* Mo(110), with half a layer of O in threefold hollows (2×1), reaction aniline → C6H6N* + H* (by C-H scission, on the surface's metal atoms), 1.12 nm² cell: r2SCAN+rVV10 atoms-in-molecules (AIM) charge of the reacting Mo atom at the transition state 0.68 e, atoms-in-molecules (AIM) charge of the reacting C atom at the transition state -0.21 e, atoms-in-molecules (AIM) charge of the reacting H atom at the transition state -0.17 e